HSE06 at r2SCAN's lattice predicts that a phosphorus-for-gallium substitution in gallium nitride (GaN) (q = +2, C3v) has a mean distance from P to 4 N neighbours (for the defect's P) of 1.695 Å.